DFT results

| Formula | Symmetry | System | Theory | Remark | Result |
|---|---|---|---|---|---|
| (110)-oriented B2 PdCa surface | - | thickness t = 9.8 Å | DFT-PBEsol | - | average DOS within approximately ±0.2 eV of the Fermi level 0.436 states/eV per atom |
| SnWS$_{2}$Te$_{2}$ | No. 8 | two-dimensional crystal, 1-layer slab | hybrid DFT (HSE06) | - | average DOS within approximately ±0.2 eV of the Fermi level 0.287 states/eV per atom |
| Au4Cu4In | I4/m | - | hybrid DFT (HSE06) | - | average DOS within approximately ±0.2 eV of the Fermi level 0.193 states/eV per atom |
| ReZrS$_{4}$ | No. 12 | two-dimensional crystal, 3-layer | r2SCAN+rVV10 | - | average DOS within approximately ±0.2 eV of the Fermi level 0.356 states/eV per atom |
| orthorhombic Ti₃MoIr | Cmcm | (001)-oriented surface, 8.8 Å film | hybrid DFT (HSE06) | - | average DOS within approximately ±0.2 eV of the Fermi level 0.614 states/eV per atom |
| MoRu2Ni | Imm2 | (100) surface, 8.1 Å film | DFT (r2SCAN) | - | average DOS within approximately ±0.2 eV of the Fermi level 1.128 states/eV per atom |
| CeTeCl | - | (001)-cut slab, thickness ≈ 8 Å, Se substituted for the outermost Te | TASK | - | average DOS within approximately ±0.2 eV of the Fermi level 1.810 states/eV per atom; spin polarization near the Fermi level 100 %; largest local magnetic moment (spin contribution) 1.042 μB |
| (110)-oriented Al$_{4}$NiPtRu$_{2}$ surface | No. 123 | thickness t = 8.5 Å | vdW-DF3-opt1 | - | average DOS within approximately ±0.2 eV of the Fermi level 0.469 states/eV per atom |
| RuTi$_{5}$ | No. 123 | - | DFT-PBEsol | - | average DOS within approximately ±0.2 eV of the Fermi level 1.374 states/eV per atom; G$_{H}$ 61.18 GPa; Young's modulus (Voigt–Reuss–Hill average) 160.0 GPa; C$_{11}$ 255.7 GPa; C$_{12}$ 79.08 GPa; C$_{13}$ 106.1 GPa |
| Fe3PdNi6 | P21/m | (001) surface, 8.2 Å film | DFT-PBEsol | - | average DOS within approximately ±0.2 eV of the Fermi level 1.061 states/eV per atom; spin polarization near the Fermi level -65.49 %; largest local magnetic moment (spin contribution) 2.945 μB |
| (001)-oriented InPd$_{2}$Sb surface | No. 14 | thickness t = 9.2 Å | DFT (LDA) | - | average DOS within approximately ±0.2 eV of the Fermi level 0.403 states/eV per atom |
| inverse Heusler Fe2CoSi | F-43m | (110) surface, 5.9 Å film | DFT-PBEsol | - | average DOS within approximately ±0.2 eV of the Fermi level 0.853 states/eV per atom; spin polarization near the Fermi level -29.20 %; largest local magnetic moment (spin contribution) 2.731 μB |
| (11$\bar{2}$0)-oriented Sn$_{4}$Ni$_{3}$Pt$_{2}$ surface | No. 156 | thickness t = 6.2 Å | hybrid DFT (HSE06) | - | average DOS within approximately ±0.2 eV of the Fermi level 0.349 states/eV per atom |
| Nb5Al3 | - | (101) film, about 11 Å thick, with Ta for the outermost Nb | DFT (r2SCAN) | - | average DOS within approximately ±0.2 eV of the Fermi level 0.825 states/eV per atom |
| Pd8As2P | C2/m | (100) surface, 20.2 Å film | SCAN+rVV10 | - | average DOS within approximately ±0.2 eV of the Fermi level 0.383 states/eV per atom |
| (001)-oriented Zr$_{2}$N surface | No. 141 | thickness t = 7.1 Å | MS1 | - | average DOS within approximately ±0.2 eV of the Fermi level 0.491 states/eV per atom |
| (001)-oriented WNb$_{2}$ surface | No. 139 | thickness t = 9.7 Å | hybrid DFT (HSE06) | - | average DOS within approximately ±0.2 eV of the Fermi level 0.819 states/eV per atom |
| (110)-oriented FeMn$_{2}$As surface | No. 216 | thickness t = 10.0 Å | DFT (LDA) | doubtful | average DOS within approximately ±0.2 eV of the Fermi level 0.862 states/eV per atom; spin polarization near the Fermi level 51.62 %; largest local magnetic moment (spin contribution) 2.856 μB |
| LaMg$_{8}$ | - | (110)-cut slab, slab thickness ca. 14 Å, Miller indices {100} in the underlying cubic lattice, Ca substitution at the outermost Mg positions | BEEF-vdW | - | average DOS within approximately ±0.2 eV of the Fermi level 0.826 states/eV per atom |
| (11$\bar{2}$0)-oriented CrInO$_{2}$ surface | No. 166 | thickness t = 6.0 Å | DFT (LDA) | doubtful | average DOS within approximately ±0.2 eV of the Fermi level 0.400 states/eV per atom |
| (11$\bar{2}$0)-oriented AlTaTiN surface | No. 187 | thickness t = 7.5 Å | DFT-PBEsol | - | average DOS within approximately ±0.2 eV of the Fermi level 0.721 states/eV per atom |
| VPd5Au2 | I4/mmm | - | DFT-PBEsol | - | average DOS within approximately ±0.2 eV of the Fermi level 0.790 states/eV per atom; G$_{H}$ 67.56 GPa; Young's modulus (Voigt–Reuss–Hill average) 182.3 GPa; C$_{11}$ 269.0 GPa; C$_{12}$ 165.3 GPa; C$_{13}$ 173.2 GPa |
| (110)-oriented Mo$_{2}$WNb surface | No. 216 | thickness t = 9.0 Å | DFT-PBEsol | doubtful | average DOS within approximately ±0.2 eV of the Fermi level 0.730 states/eV per atom |
| Ca3Mg4 | I4/mmm | (001) surface, 14.7 Å film | DFT-PBEsol | doubtful | average DOS within approximately ±0.2 eV of the Fermi level 0.621 states/eV per atom |
| (100)-oriented Zn$_{2}$Pd$_{3}$Pt$_{2}$ surface | No. 12 | thickness t = 4.4 Å | hybrid DFT (HSE06) | - | average DOS within approximately ±0.2 eV of the Fermi level 0.501 states/eV per atom |
| In$_{3}$CuAu$_{2}$Y$_{2}$Ca | No. 38 | - | DFT (r2SCAN) | - | average DOS within approximately ±0.2 eV of the Fermi level 0.375 states/eV per atom |
| FeAs4 | C2/m | (110) surface, 10.5 Å film | DFT (LDA) | - | average DOS within approximately ±0.2 eV of the Fermi level 0.499 states/eV per atom |
| Ir$_{3}$Ru | No. 221 | - | DFT (LDA) | - | average DOS within approximately ±0.2 eV of the Fermi level 0.957 states/eV per atom; mean carrier speed at the Fermi energy 6.591 10⁵ m/s |
| (110)-oriented Ga$_{3}$Ru$_{2}$Ca surface | No. 63 | thickness t = 12.1 Å | DFT (LDA) | - | average DOS within approximately ±0.2 eV of the Fermi level 0.583 states/eV per atom |
| (11$\bar{2}$0)-oriented Ni$_{3}$Co$_{3}$Ru surface | No. 160 | thickness t = 6.3 Å | DFT-PBEsol | - | average DOS within approximately ±0.2 eV of the Fermi level 1.440 states/eV per atom; spin polarization near the Fermi level -55.76 %; largest local magnetic moment (spin contribution) 1.901 μB |
| Ru$_{2}$LaGeN | No. 63 | - | r2SCAN+SOC | - | average DOS within approximately ±0.2 eV of the Fermi level 0.454 states/eV per atom |
| (0001)-oriented Mn$_{3}$Cr$_{2}$V$_{4}$ surface | No. 164 | thickness t = 14.9 Å | hybrid DFT (HSE06) | - | average DOS within approximately ±0.2 eV of the Fermi level 0.469 states/eV per atom |